{"formula": "trigonal ordered Sn₀.₁₂₅Ge₀.₈₇₅", "sg": "#156", "case": "+3% biaxial strain in the (0001) plane", "xc": "DFT-PBEsol", "remark": "doubtful", "energy relative to the unstrained cell [meV/atom]": 17.82}
{"formula": "monoclinic ordered WSe₁.₇₅Te₀.₂₅", "sg": "#6", "case": "+1.6% biaxial strain in the (001) plane, other dimensions held", "xc": "PET-OMat-S+D3(BJ) (machine-learned potential)", "energy relative to the unstrained cell [meV/atom]": 6.864, "mean in-plane stress, positive in tension [GPa]": 3.244}
{"formula": "rhombohedral Ti₃HfCN₃", "sg": "#160", "case": "-1% biaxial strain in the (0001) plane", "xc": "GFN1-xTB (tight binding)", "energy relative to the unstrained cell [meV/atom]": 2.009, "mean in-plane stress, positive in tension [GPa]": -4.402}
{"formula": "hexagonal ZnSe", "case": "+3% biaxial strain in the (0001) plane, other dimensions held", "xc": "PBEsol+D3", "energy relative to the unstrained cell [meV/atom]": 19.12, "mean in-plane stress, positive in tension [GPa]": 4.064}
{"formula": "trigonal Mg₂GeO₄", "sg": "#164", "case": "+0.8% uniaxial strain along [11-20]", "xc": "rigid-ion Morse (force field)", "energy relative to the unstrained cell [meV/atom]": 0.202, "uniaxial stress, positive in tension [GPa]": 0.705}
{"formula": "monoclinic Cr3Se4", "sg": "C2/m", "case": "+0.8% uniaxial strain along [010]", "xc": "PET-OMat-S (machine-learned potential)", "energy relative to the unstrained cell [meV/atom]": 0.365, "uniaxial stress, positive in tension [GPa]": 0.696}
{"formula": "rhombohedral ScIn₂GaO₆", "sg": "#146", "case": "+3% biaxial strain in the (0001) plane, other dimensions held", "xc": "DFT-PBE", "remark": "doubtful", "energy relative to the unstrained cell [meV/atom]": 25.82}
{"formula": "trigonal ordered In₀.₇₅Ga₀.₂₅N", "sg": "#156", "case": "+1.2% biaxial strain in the (10-10) plane", "xc": "DFT-PBE", "energy relative to the unstrained cell [meV/atom]": 3.055, "mean in-plane stress, positive in tension [GPa]": 2.745}